First-principles data

Within mBEEF, HfSn3Zr4P2 [Fmmm] is found to have a volume of 24 Å³/atom.
Within r²SCAN0, NaAg2AlF6 [R-3] is found to have a calculated smallest direct gap of 5.869 eV.